First-principles data

When an O atom (neighbours Ga at 1.85 Å (which has 5 O), Ga at 2.00 Å (6 O), In at 2.13 Å (6 O); 2.84 Å from the defect) at interstitial H (charge -1; as H on metal; nearest metals Ga at 1.5 Å, Ga at 2.6 Å, Ga at 2.6 Å, In at 2.9 Å and Zn at 3.2 Å) in a-InGaZnO (In:Ga:Zn = 1:4:1) is calculated with r2SCAN ΔSCF (remark: not checked against measurements; a learned potential made the glass; usually not the lowest form at this charge; includes a lasting rearrangement of the glass; without the cell's charged background, about 0.2 eV higher per unit of positive charge), the O 1s core-level shift (CLS) from the mean O binding energy in the pristine film is -0.42 eV.